* B2CRh2Th(100) slab [I4/mmm, no. 139], 7.7 Å thick film: r2SCAN+SOC (remark: doubtful: it includes the strain energy of another functional's geometry) surface energy 2.26 J/m²
* ZrMoN2 (zirconium molybdenum nitride) [R-3, no. 148], neutral Mo-on-Zr antisite defect (Mo_Zr) (site 2 of 2), 48 atoms per supercell: OFR2 density of states within about 0.4 eV of the Fermi level 0.322 states/eV per atom
* MgHfFe4 [F-43m], Ni substituting for Fe, 1 in 16: DFT-PBEsol lattice constant a 6.796 Å, mean distance from the doped site to its 6 nearest neighbours 2.431 Å, change in volume per atom 0.407 %
* intermetallic FeCoNi2(10-10) slab [P-3m1, no. 164], 8.5 Å thick film: DFT-PBEsol work function 5.04 eV
* intermetallic Nb2Mn3Al [P63/mmc, no. 194]: SevenNet-0 (machine-learned potential) formation energy -0.27 eV per atom
* NiTl2OsO6 [Fm-3m], neutral Ni vacancy, 40-atom cell: SOGGA (remark: not the ground state; doubtful: the moment doesn't fit the electron count, so bands are partly filled on this k-mesh) calculated gap between filled and empty levels 0.000 eV
* Al3As4Ga2Sb [Imm2, no. 44], neutral vacancy on the Al sublattice (V_Al) (site 3 of 3), 30-atom supercell, referenced to the pure elements: PET-OMat-S+D3(BJ) (machine-learned potential) formation energy 3.62 eV
* ScCu3Ga2 [P63/mmc]: DFT (LDA) density of states within about 0.4 eV of the Fermi level 0.363 states/eV per atom